First-principles data

The (150) surface of LiSnI3 [Cmc21] was studied in r²SCAN, where its γ_surf equals 0.1 J m-2. A (110) slab of PdS2 (palladium disulfide) [C2/c, monoclinic] was studied in r²SCAN, where its γ_surf equals 0.6 J m-2. The (101) surface of chalcopyrite ZnSnAs2 [I-42d] was studied in r²SCAN (remark: may be polar), where its γ_surf equals 0.8 J m-2. a Mn2Fe5Al(112) slab [I4/mmm, tetragonal] was studied in r²SCAN, where its γ_surf equals 2.3 J m-2.